Simulation summary

hydrolysis of Si(OSiH<sub>3</sub>)<sub>2</sub>(OH)-NHSiH<sub>3</sub> (a SiON cluster model) at the Si-N bond by liquid water, associative reaction in pure water with 3 more waters included explicitly by PBE0-D3(BJ)/SMD//B3LYP-D4 (remark: this method missed its lab check; the change with temperature is unreliable; ωB97M-V's Si-N barriers are far below those from measured etch rates) => base-10 logarithm of the per-bond Eyring rate (s⁻¹) in neat water at 80 °C -0.1, base-10 logarithm of the per-bond Eyring rate (s⁻¹) in neat water at 160 °C 0.3
the aqueous cleavage of the Si-N bond of Si(NH2)2F-NHSiH3 (a cluster model of silicon nitride) by F⁻, 2 further explicit waters, etchant at 1 mol/L, associative path by LC-ωPBE-D3(BJ)/SMD//B3LYP-D4 (remark: this method missed its lab check; the change with temperature is unreliable; ωB97M-V's Si-N barriers are far below those from measured etch rates) => log10 k (Eyring, per bond, k in s⁻¹, 80 °C, 1 M etchant) -0.2
the aqueous cleavage of the In-P bond of InCl2(H2O)-PH2 (a cluster model of InP) by HF, 3 further explicit waters, etchant at 1 mol/L, a path on which the metal first binds the new group by LC-ωPBE-D3(BJ)/SMD//B3LYP-D4 (remark: this method missed its lab check; the change with temperature is unreliable; the metal has fewer neighbors than in many solids, so may react far more easily than its film; the metal may hold too few waters; ωB97M-V's barriers on metals are below measured ones) => log10 k (Eyring, per bond, k in s⁻¹, 80 °C, 1 M etchant) 4.0
Ge-Si bond oxidation in an aqueous medium with HO<sub>2</sub>⁻ as the oxidant (SiGe represented by a Ge(GeH<sub>3</sub>)<sub>2</sub>(OH)-SiH<sub>3</sub> cluster), with 3 extra water molecules treated explicitly, 1 mol L⁻¹ etchant, oxidation via a multistep mechanism by LC-ωPBE-D3(BJ)/SMD//B3LYP-D4 (remark: this method missed its lab check; the change with temperature is unreliable; a lower path may exist; ωB97M-V's barriers for Ge and SiGe are far above those from measured etch rates) => log10 k (Eyring, per bond, k in s⁻¹, 80 °C, 1 M etchant) 3.3
the aqueous cleavage of the Si-O bond of Si(OH)3-OH by HF2⁻ with NH4⁺, 3 further explicit waters, etchant at 1 mol/L, its parts already together, associative path by ωB97M-V/C-PCM//B3LYP-D4 (remark: this method missed its lab check; the change with temperature is unreliable) => log10(k<sub>Eyring</sub>/s⁻¹) per bond at 80 °C with 1 mol/L pre-associated etchant 4.0
aqueous cleavage of the Si-O bond of Si(OSiH3)2(CH3)-OSiH3 (a cluster model of a low-k organosilicate) by NH2OH (by its O), explicit solvation by 3 further H2O, 1 mol dm⁻³ etchant, by an associative mechanism by PBE0-D3(BJ)/SMD//B3LYP-D4 (remark: this method missed its lab check; the change with temperature is unreliable) => log10 k (Eyring, per bond, k in s⁻¹, 80 °C, 1 M etchant) -2.7
aqueous cleavage of the Si-O bond of Si(CH3)-O at a corner of the cage Si4O6, whose other corners bear H (a cluster model of a low-k organosilicate) by acid hydrolysis with H3O⁺, 3 more waters included explicitly, 1 mol dm⁻³ etchant, proceeds directly with no adduct by ωB97M-V/C-PCM//B3LYP-D4 (remark: this method missed its lab check; the change with temperature is unreliable; probably too high, as the hydronium must stay beside the bond) => log10 k (Eyring, per bond, k in s⁻¹, 80 °C, 1 M etchant) -0.4, log10 k (Eyring, per bond, k in s⁻¹, 160 °C, 1 M etchant) 0.5
aqueous reaction in which H<sub>2</sub>O<sub>2</sub> oxidizes the silicon–silicon bond of SiHF-Si on an edge of the hydrogen-capped ten-silicon cage representing the silicon (100) face, with 3 extra water molecules treated explicitly, 1 mol L⁻¹ etchant, oxidation via a multistep mechanism by LC-ωPBE-D3(BJ)/SMD//B3LYP-D4 (remark: this method missed its lab check; the change with temperature is unreliable) => log10 k (Eyring, per bond, k in s⁻¹, 80 °C, 1 M etchant) -4.9
Ge–Si scission in SiGe by F⁻(aq) with NH<sub>4</sub>⁺(aq) (cluster model: GeH<sub>2</sub>(SiH<sub>3</sub>)-SiH<sub>3</sub>), 3 more waters included explicitly, 1 mol dm⁻³ etchant with its components already associated, proceeds directly with no adduct by r2SCAN-D4/SMD//B3LYP-D4 (remark: this method missed its lab check; the change with temperature is unreliable; ωB97M-V's barriers for Ge and SiGe are far above those from measured etch rates) => log10(k<sub>Eyring</sub>/s⁻¹) per bond at 80 °C with 1 mol/L pre-associated etchant -14.5
reaction of the OH⁻ anion with Si(OH)<sub>2</sub>F–OSi(OH)<sub>3</sub> (model compound for SiO<sub>2</sub>) that cleaves the Si–O linkage in water, 1 further explicit water, etchant at 1 mol/L, associative path by DLPNO-CCSD(T)/CBS//B3LYP-D4 plus ωB97M-V/SMD solvation (remark: this method missed its lab check; the change with temperature is unreliable; with so few waters the separated reactants lie too high, so the etchant seems too reactive) => log10 k (Eyring, per bond, k in s⁻¹, 80 °C, 1 M etchant) 6.7
the aqueous oxidation of the Si-H bond of SiH-H on an edge of a ten-atom cage cut from silicon and capped with H, as on a (100) face (a cluster model of silicon) by H2O2, 3 further explicit waters, etchant at 1 mol/L, multistep oxidation by LC-ωPBE-D3(BJ)/SMD//B3LYP-D4 (remark: this method missed its lab check; the change with temperature is unreliable) => log10 k (Eyring, per bond, k in s⁻¹, 80 °C, 1 M etchant) -12.1
H<sub>2</sub>SO<sub>4</sub>-induced splitting of Al(OH)<sub>2</sub>(H<sub>2</sub>O)-OAl(OH)<sub>2</sub>(H<sub>2</sub>O) (Al<sub>2</sub>O<sub>3</sub> model cluster) at its Al–O bond under aqueous conditions, via initial addition of the incoming ligand to the metal, 1 M etchant as a preformed complex, 3 added explicit waters by LC-ωPBE-D3(BJ)/SMD//B3LYP-D4 (remark: this method missed its lab check; the change with temperature is unreliable; the metal has fewer neighbors than in many solids, so may react far more easily than its film; the metal may hold too few waters; ωB97M-V's barriers on metals are below measured ones; forms with a further bridge, which can be much lower, were left out) => log10(k<sub>Eyring</sub>/s⁻¹) per bond at 80 °C with 1 mol/L pre-associated etchant 2.9, log10(k<sub>Eyring</sub>/s⁻¹) per bond at 160 °C with 1 mol/L pre-associated etchant 4.4